First-principles data

[r2SCAN+rVV10] clean Si₀.₅Ge₀.₅(001)(2×1), band of the bend of SiH bonded to two Ge and Si (the higher in wavenumber of 2 such; one mode per cell) at the reacting site after the step BH3(g) → BH2* + H* (at the two atoms of one dimer (bare Si and bare Si)), 2.5 nm² cell (remark: the product may have lower forms): harm. freq. = 614 cm⁻¹, vibrational wavenumber in the harmonic approximation with hydrogen exchanged for deuterium = 451 cm⁻¹
[r2SCAN+rVV10] (-111)-oriented monoclinic ZrO₂ with a bare surface, band of the Zr-O stretch of O bonded to Mo and Zr (mixed with the Mo-O stretch of O bonded to Mo and three Zr; Mo-Cl stretch of Cl bonded to Mo; one mode per cell) at the reacting site after the step MoO2Cl2 → MoO2Cl* + Cl*, 1.3 nm² cell (remark: such values missed their lab check in r2SCAN+rVV10; the product may have lower forms): harm. freq. = 481 cm⁻¹